Simulation summary

- AlB3P3As [Pm]: optB88-vdW formation energy -0.2 eV/atom
- SnZrScC [P-3m1]: r2SCAN-L formation energy -0.8 eV/atom
- CaIn2Te4 [Cccm]: PET-OMAD-S (machine-learned potential) formation energy -0.6 eV/atom
- Zn2BeTe3 [Imm2]: PET-OMAD-S+D3(BJ) (machine-learned potential) formation energy -0.3 eV/atom
- GaY2La [Pmm2]: DFT (r2SCAN) (remark: doubtful: it relaxed to a cell whose proportions differ from the given one's by over 8%) formation energy -0.2 eV/atom
- Ga5P3Se3 [Pmm2]: hybrid DFT (HSE06) formation energy -0.6 eV/atom
- ScRhCu2 [P4/mmm]: r2SCAN+rVV10 formation energy -0.5 eV/atom
- ScVO4 (scandium vanadate) [Cmcm]: DFT (r2SCAN) formation energy -3.2 eV/atom
- InAuS2 [P-4m2]: PBEsol+D3(BJ) formation energy -0.3 eV/atom
- Hf4N2AsTe [P-6m2]: SevenNet-l3i5 (machine-learned potential) formation energy -1.2 eV/atom
- Au3PdN [Pm-3m]: OFR2 formation energy 0.6 eV/atom
- Bi2SnMg [I-42d]: DFT (r2SCAN) formation energy -0.1 eV/atom
- Sc3MgC [Pm-3m]: DFT-LDA formation energy -0.3 eV/atom
- PdY3Ba [Pm-3m]: PET-OMAD-S (machine-learned potential) formation energy -0.2 eV/atom
- LaSrSi2 [Pmc21]: DFT (PBEsol) formation energy -0.6 eV/atom
- AlTi2N MAX phase: r2SCAN-L formation energy -1.3 eV/atom
- Sn2Pb2S3Te [Cm]: hybrid DFT (HSE06) formation energy -0.4 eV/atom
- HgTlRbS2 [P2/c]: PET-OMAD-S (machine-learned potential) formation energy -0.5 eV/atom
- Ti3Sb [Pm-3m]: PET-OMat-S (machine-learned potential) formation energy -0.3 eV/atom
- AlGa2Mn3 [Cmmm]: DFT-LDA (remark: doubtful: it includes the strain energy of another functional's geometry) formation energy 0.0 eV/atom
- InHgCsBr6 [P312]: rVV10 (remark: doubtful: it includes the strain energy of another functional's geometry) formation energy -1.1 eV/atom
- Bi2Au3KRb2 [R-3m]: vdW-DF-cx formation energy -0.3 eV/atom
- Au3In4 [R-3m]: hybrid DFT (HSE06) (remark: doubtful: it includes the strain energy of another functional's geometry) formation energy -0.2 eV/atom
- ScAgTe2 [P3m1]: DFT (PBEsol) formation energy -0.7 eV/atom
- WZrTa2Ge2 [I4mm]: DFT (r2SCAN) formation energy -0.2 eV/atom
- NbS (niobium monosulfide) [P-6m2]: DFT-LDA formation energy -1.2 eV/atom
- LaNbO4 (lanthanum niobate) [Cmc21]: DFT-LDA formation energy -3.4 eV/atom
- RbCd4P2Bi [R-3m]: MACE-MPA-0 (machine-learned potential) formation energy -0.2 eV/atom
- Tl2KGaF6 [Fm-3m]: DFT-LDA (remark: doubtful: it includes the strain energy of another functional's geometry) formation energy -2.5 eV/atom
- RbPbTlBr6 [P312]: PET-OMAD-S (machine-learned potential) formation energy -1.0 eV/atom
- SbBP2 [P3m1]: PET-OMat-S (machine-learned potential) formation energy 0.2 eV/atom
- YCuIn [P63/mmc]: AM05 formation energy -0.4 eV/atom